Formula  System  Method  Remark  Energy of adsorption before reaction, with negative values for bound states [eV]  Overall reaction energy, from the separated reactants to the product [eV]  Product energy referenced to the separated reactants, at the energetically preferred site found [eV]
hydroxylated α-cristobalite SiO2(101) with 4.9 single silanols per nm²  reaction O-Mo(NtBu)2(NMe2)* + H2O → O-Mo(NtBu)(NHtBu)(NMe2)(OH)* (addition across a double bond; following O-H* + Mo(NtBu)2(NMe2)2 → O-Mo(NtBu)2(NMe2)* + HNMe2; the grafted Mo is bonded to one O of the surface), 1.63 nm² supercell  rev-vdW-DF2//r²SCAN+rVV10  not checked against measurements  -0.69  -0.50  -0.62